First-principles data

Formula & Symmetry & System & Functional & Strain energy E_s [meV atom⁻¹] & Longitudinal stress in uniaxial tension (+) or compression (−) [GPa] \\
\hline
SnCdAg2S4 & #6 & +3% [100] uniaxial strain & r2SCAN & 3.738 & 1.645 \\